Calculated properties

formula & space group & theory & remark & energy of formation [eV/atom] \\
\hline
YNiAlGa & Cmc21 & DFT (PBEsol) & - & -0.68 \\
TiNb$_3$Co$_7$Cu & R3m & BEEF-vdW & doubtful: it includes the strain energy of another functional's geometry & -0.09 \\
In6AlSb3As4 & R3m & MACE-MPA-0 (machine-learned potential) & - & -0.03 \\
Ni$_2$In$_5$ & C2/m & SevenNet-0 (machine-learned potential) & - & 0.03 \\